First-principles data

| Formula | Symmetry | Case | Theory | Computed smallest direct gap [eV] |
|---|---|---|---|---|
| WSeTe | P6$_3$mc, No. 186 | ultrathin sheet, layer count 2 | HSE06@PBE | 1.450 |